Crystal; Space group; System; Theory; Remark; Ionization energy [eV]
FeBi2F8(010) surface; No. 12; 7.3 Å slab; r2SCAN+rVV10; -; 4.40
BeZn3Se4(100) surface; No. 121; 13.8 Å slab; hybrid DFT (HSE06); -; 6.60
RbScTe2; R-3m; (11-20) surface, 4.3 Å film; DFT (PBEsol); -; 4.86
CaZn2Sb2(110) surface; No. 38; 12.2 Å slab; DFT (r2SCAN); doubtful: the cells may differ in a second way, such as a distortion that only some of them made, so their differences needn't come from the stated change; 4.33
ordered GaAs0.8Sb0.2(100) surface; No. 82; 18.2 Å slab; r2SCAN+D3(BJ)-ATM; -; 4.80
InP; -; film, in (110) orientation,, t ≈ 10 Å, outermost P atoms replaced with Sb; rMS-RPBEl; -; 4.16
Cs2N3Br(100) surface; No. 127; 9.4 Å slab; DFT (PBEsol); -; 5.08
ordered Mg0.5Zn0.5S(110) surface; No. 122; 9.8 Å slab; TM; -; 6.23
RbMgRhCl6(11-20) surface; No. 149; 12.5 Å slab; DFT (PBEsol); -; 6.49
RbCaCl3(11-20) surface; No. 161; 3.8 Å slab; PBEsol+D3; -; 6.34
ZrTiI4; -; V substituting for Zr in a sheet, 1 in 6; DFT (PBEsol); -; 3.92
InGa3TeSe3; No. 8; atomically thin sheet, 1L nanosheet; SCAN+rVV10; doubtful; 5.51
InGa2Sb3; Cmc21; (010) surface, 11.4 Å film; TASK; -; 4.57
Ag2SnTe3(100) surface; No. 36; 6.7 Å slab; hybrid DFT (HSE06); -; 5.68
ZnMoO4; C2/c; sheet, 2 layers; DFT (r2SCAN); -; 7.99
Ba2PN3(110) surface; No. 63; 10.9 Å slab; TASK; -; 1.85